Pt5Pd2Gd2 in C2, #5 by r2SCAN meta-GGA → ΔE for Gd(s) release 3.44 eV per atom
Gd3Pd4 in R-3 by r2SCAN meta-GGA → ΔE for Gd(s) release 0.90 eV per atom